{"compound": "Ce₄CBr₂Cl₃", "space_group": "C2/m, monoclinic", "method": "r2SCAN+U", "volume [Å³ per atom]": 28.2}
{"compound": "Cs₃ZnMn₂Cl₉", "space_group": "R3m, rhombohedral", "method": "r2SCAN+U+rVV10", "mean Bader basin volume (Cs) [Å³]": 35.7, "mean Bader basin volume (Zn) [Å³]": 10.3, "mean Bader basin volume (Mn) [Å³]": 11.0, "mean Bader basin volume (Cl) [Å³]": 29.2}
{"compound": "NbMoMn₄", "space_group": "F4̄3m, cubic", "method": "r²SCAN", "nearest neighbours (Mn–Mn) [Å]": 2.47, "nearest neighbours (Mo–Mn) [Å]": 2.90, "nearest neighbours (Nb–Mn) [Å]": 2.90}
{"compound": "Ca₃Pt₄Si₂", "space_group": "C2/m, monoclinic", "method": "r²SCAN", "width of hyperbolic range [eV]": 0.00, "mean interband ε2 from 800 to 2500 nm": 40}
{"compound": "Y₃Ni₄Zn₄", "space_group": "Immm, orthorhombic", "method": "r²SCAN", "mean Bader basin volume (Y) [Å³]": 15.4, "mean Bader basin volume (Ni) [Å³]": 18.4, "mean Bader basin volume (Zn) [Å³]": 16.3}
{"compound": "Nb₃C₂", "space_group": "R3̄c, rhombohedral", "method": "r²SCAN", "elastic constant (C11) [GPa]": 440, "elastic constant (C12) [GPa]": 175, "elastic constant (C13) [GPa]": 181, "elastic constant (C33) [GPa]": 447, "elastic constant (C44) [GPa]": 131, "elastic constant (C14) [GPa]": -3.3}
{"compound": "SnTaNbO6", "space_group": "P-31c", "method": "r²SCAN", "mean electron effective mass [electron masses]": 1.20}
{"compound": "Mg₃PtIn", "space_group": "C2/m, monoclinic", "method": "r²SCAN", "colour CIELAB (L*)": 84, "colour CIELAB (a*)": 0.00, "colour CIELAB (b*)": -2, "colour CIELAB (C*)": 2}
{"compound": "Zr₄CuAl", "space_group": "I422, tetragonal", "method": "r²SCAN", "remark": "metallic, and in good metals electrons carry most of the heat", "bulk over shear modulus": 3.56, "longitudinal sound speed [km/s]": 4.87, "transverse sound speed [km/s]": 2.20, "mean sound speed [km/s]": 2.48, "Debye temperature [K]": 272, "minimum lattice thermal conductivity [W/(m K)]": 0.70}
{"compound": "ScPt₅B", "space_group": "P4/mmm, tetragonal", "method": "r²SCAN", "unscreened plasma energy of free electrons [eV]": 5.27, "least unscreened plasma energy over polarisations [eV]": 5.18, "lowest plasmon [eV]": 23.88, "sunlight absorbed by an opaque piece [%]": 44, "daylight through a 10 nm film [%]": 17, "width of hyperbolic range [eV]": 0.00}
{"compound": "Sr2Ni2Ir", "space_group": "Immm", "method": "r²SCAN", "permittivity at 633 nm (ε1)": -0.24, "permittivity at 633 nm (ε2)": 16}
{"compound": "Zn₅TeSe₄", "space_group": "I4̄m2, tetragonal", "method": "r²SCAN", "mean electron effective mass [electron masses]": 0.13}